Computed values

| crystal | case | theory | remark | result |
|---|---|---|---|---|
| amorphous InGaZnO4 | Zn atom (bonded to 5 O; 3.78 Å from the defect) at an O vacancy (charge +2; the missing O was bonded to 3 In and 1 Ga; nearest metals Ga at 2.2 Å, In at 2.2 Å, In at 2.3 Å, In at 2.6 Å and Ga at 3.4 Å) | LAK on r2SCAN geometries | such values missed their lab check; a learned potential made the glass | C_Q (e²qQ/h) of ⁶⁷Zn -12.1 MHz |
| amorphous In-Ga-Zn oxide (In:Ga:Zn = 5:1:6) | Zn atom (bonded to 4 O; 2.38 Å from the defect) at interstitial H (charge +1; as a hydroxyl; nearest metals Zn at 2.4 Å, Zn at 2.4 Å, In at 2.5 Å, Zn at 2.8 Å and In at 2.9 Å) | LAK on r2SCAN geometries | such values missed their lab check; a learned potential made the glass | C_Q (e²qQ/h) of ⁶⁷Zn -15.5 MHz |
| a-InZnO (In:Zn = 1:3) | Zn atom (bonded to 4 O at 1.95 to 2.00 Å), defect-free quenched configuration #2 | r2SCAN | such values missed their lab check; a learned potential made the glass | C_Q (e²qQ/h) of ⁶⁷Zn -12.6 MHz; EFG tensor asymmetry 0.26 |
| amorphous phase of In-Ga-Zn-O with 1:1:4 cation stoichiometry | Zn atom (bonded to 4 O; 3.56 Å from the defect) at an O vacancy holding two H (charge 0; as two H on metals; the missing O was bonded to 4 Zn; nearest metals Zn at 1.9 Å, Zn at 2.0 Å, Zn at 2.1 Å, Zn at 2.1 Å and Zn at 3.7 Å) | r2SCAN | such values missed their lab check; a learned potential made the glass; includes a lasting rearrangement of the glass | C_Q (e²qQ/h) of ⁶⁷Zn 28.1 MHz; EFG tensor asymmetry 0.06 |
| a-InZnO (In:Zn = 1:1) | Zn atom (bonded to 4 O at 1.95 to 2.03 Å), defect-free quenched configuration #1 | HSE06 on r2SCAN geometries | such values missed their lab check; a learned potential made the glass | C_Q (e²qQ/h) of ⁶⁷Zn -11.0 MHz |
| a-GaZnO (Ga:Zn = 1:5) | Zn atom (with a share of the trapped electrons; neighbours O at 1.93 and 1.98 Å; nearest metal Zn at 2.53 Å; 1.45 Å from the defect) at an O vacancy (charge 0; the missing O was bonded to 4 Zn; nearest metals Zn at 1.5 Å, Zn at 1.7 Å, Zn at 2.0 Å, Zn at 2.1 Å and Zn at 2.8 Å) | LAK on r2SCAN geometries | such values missed their lab check; a learned potential made the glass | C_Q (e²qQ/h) of ⁶⁷Zn 36.5 MHz; EFG tensor asymmetry 0.24 |
| amorphous phase of In-Ga-Zn-O with 1:1:2 cation stoichiometry | Zn atom (bonded to 4 O; 2.33 Å from the defect) at interstitial H (charge -1; as H on metal; nearest metals Ga at 1.6 Å, Zn at 1.9 Å, Zn at 2.3 Å, In at 3.0 Å and Zn at 3.2 Å) | LAK on r2SCAN geometries | such values missed their lab check; a learned potential made the glass; usually not the lowest form at this charge; includes a lasting rearrangement of the glass | C_Q (e²qQ/h) of ⁶⁷Zn 28.1 MHz |
| amorphous In-Zn oxide (In:Zn = 1:2) | Zn atom (bonded to 4 O; 3.68 Å from the defect) at interstitial H (charge -1; as a hydroxyl; nearest metals Zn at 2.5 Å, Zn at 2.5 Å, In at 2.5 Å, Zn at 2.6 Å and Zn at 2.8 Å) | HSE06 on r2SCAN geometries | such values missed their lab check; a learned potential made the glass; metals trap two of the electrons, and in HSE06 such forms are almost never as stable as charge +1 | C_Q (e²qQ/h) of ⁶⁷Zn -23.7 MHz |